{"compound": "AgIn₂", "space_group": "No. 225", "method": "LAK", "density of states within about 0.2 eV of the Fermi level [states/eV per atom]": 0.381, "mean Fermi velocity [10⁵ m/s]": 12.47}
{"compound": "Sc₂ZnGeO₆", "space_group": "No. 148", "method": "LDA", "remark": "doubtful", "hole mass (harmonic mean over directions) [m_e]": 3.562}